Compound	Theory	Remark	Static relative permittivity
amorphous Si66Al17Y17 oxynitride with 22% N	r2SCAN	a learned potential made the glass	7.56
a-In2O3-HfO2 (molar ratio 56.2:43.8)	r2SCAN	a learned potential made the glass	18.3
amorphous Y68Ti32 oxide	r2SCAN	a learned potential made the glass	21.5
a-ZrO2-HfO2-SiO2 (35 mol% HfO2 and 23 mol% SiO2, balance ZrO2)	r2SCAN	a learned potential made the glass	16.1
amorphous SiO2-doped Al2O3 (16.5 mol% SiO2)	r2SCAN	a learned potential made the glass	9.14
a-SiO2-B2O3-Al2O3 (molar ratio 85.7:8:6.3)	r2SCAN	a learned potential made the glass	3.99
amorphous MgO/SiO2/Al2O3-doped HfO2 (13.4 mol% MgO, 5.2 mol% SiO2 and 3.1 mol% Al2O3)	r2SCAN	a learned potential made the glass	16.9
a-Ta2O5-ZrO2-SiO2 (16.9 mol% ZrO2 and 13.6 mol% SiO2, balance Ta2O5)	r2SCAN	a learned potential made the glass	16.1
a-Zr0.61Hf0.23Al0.16O1.06N0.57	r2SCAN	a learned potential made the glass	24.8
amorphous Ta2O5-doped TiO2 (5.8 mol% Ta2O5)	r2SCAN	a learned potential made the glass	29.4
amorphous In57Ga33Al10 oxide	r2SCAN	a learned potential made the glass	13.4
a-SiO2-ZnO-SrO (molar ratio 58:33:9)	r2SCAN	a learned potential made the glass	7.17